Calculated properties

DFT (r2SCAN) predicts that tetragonal Hf$_2$MnCaSe$_6$ [I4$_1$/amd] has a density of 5.79 g/cm³, an energy above competing phases of 69 meV/atom and a cohesive energy of 4.84 eV/atom. DFT (r2SCAN) gives rhombohedral TlF$_2$ [R$\bar{3}$m] a density of 8.04 g/cm³ and a cohesive energy of 3.28 eV/atom.